Computed values

1. Hf2CS (R3m): SevenNet-l3i5 (machine-learned potential) lowest zone-center optical phonon frequency (negative if imaginary) 101.6 cm-1
2. Ge1 Mo2 (P4/nmm, #129), at the lattice parameters of Ti₂Ge: PET-MAD-S 1.6 (machine-learned potential) lowest zone-center optical phonon frequency (negative if imaginary) 114.1 cm-1